First-principles data

| Formula | Case | Method | Remark | Result |
|---|---|---|---|---|
| orthorhombic Pca2_1 Hf0.5Zr0.5O2 with La and Gd on 6.25% and 6.25% of the cation sites and compensating V_O on 3.12% of the O sites | stress-free, one quasi-random Hf14Zr14La2Gd2O62 cell, lowest unconstrained path found for polarization reversal in 32 formula units | HSE06 on r²SCAN+rVV10 geometries | not checked against measurements | energy barrier to polarisation reversal, ΔE_b 82.4 meV per formula unit |
| HfO2:(Sc,P) in the polar Pca2₁ phase, on 6.25% and 6.25% of cation sites respectively | stress-free, one quasi-random Hf28Sc2P2O64 cell, uniform polarization reversal through the tetragonal structure | r²SCAN+rVV10 | not checked against measurements; the path passes a structure below both polar states; the tetragonal structure is distorted | energy barrier to polarisation reversal, ΔE_b 27.5 meV per formula unit |
| polar orthorhombic (Pca21) Hf0.5Zr0.5O2 with uncompensated vacancies on 1.56% of the O sites | (001) film at +2% biaxial strain, one quasi-random Hf16Zr16O63 cell, uniform polarization reversal with the polar and spacer layers swapping roles | r2SCAN meta-GGA | not checked against measurements | energy barrier to polarisation reversal, ΔE_b 21.1 meV per formula unit; energy difference between the reversed and initial states at fixed dopant positions 9.6 meV per formula unit; P_s along c (ΔP/2) 43.6 μC cm⁻² |
| calcium- and titanium-codoped wurtzite Al0.67Sc0.33N, with 4.17% and 4.17% of cation sites occupied, respectively | stress-free, one quasi-random Al28Sc16Ti2Ca2N48 cell, uniform polarization reversal through the layered hexagonal structure | r²SCAN+rVV10 | not checked against measurements; probably an upper bound | energy barrier to polarisation reversal, ΔE_b 67.0 meV per formula unit |